DFT results

compound, space group, system, method, remark, result
orthorhombic RuB, Immm, "(010)-oriented surface, 4.9 Å thick", PBEsol, -, work function 5.57 eV
rhombohedral ordered In0.5Al0.5P0.5Sb0.5, R3m, "V_P^0 (next to 4 Al), 32-site supercell, all Δμ = 0 relative to the elemental phases", SOGGA, doubtful: it includes the strain energy of another functional's geometry, defect formation energy 3.03 eV
MnRh2TeO8, P2/m, -, r2SCAN, -, density of states within about 0.4 eV of the Fermi level 0.307 states/eV per atom; spin polarisation near the Fermi level 29.86 %; largest spin moment on one atom 2.844 μB
rhombohedral CrTiC, R3m, -, PBEsol, -, energy of formation -0.40 eV/atom